Simulation summary

crystal & system & method & remark & result \\
\hline
Rh(acac)(cod) adsorbed on Rh(211) precovered with 1.1 acac per nm² & 1.78 nm² cell, acac: acetylacetonate, cod: 1,5-cyclooctadiene & rev-vdW-DF2 & - & shortest bond from adsorbate Rh to surface Rh 2.62 Å; shortest bond from adsorbate O to surface Rh 2.02 Å; shortest bond from adsorbate C to surface Rh 2.12 Å; shortest bond from adsorbate H to surface Rh 1.92 Å; longest C-C bond length within the adsorbate 1.55 Å; Rh-O bond length within the adsorbate 2.24 Å \\
alpha-quartz O₂Si & Mg–Mg complex (Mg_{Si}–Mg_{Si}), charge -1, spin 1/2, about C1 symmetry, nucleus: Si with 4 O at 1.56 to 1.64 Å, 3.88 Å from the atom with the most spin & PBEsol on HSE06 geometries & the isotropic part lacks core polarization & isotropic ²⁹Si hyperfine coupling a -4.04 MHz; axial ²⁹Si hyperfine coupling b (A∥ = a + 2b) -0.87 MHz \\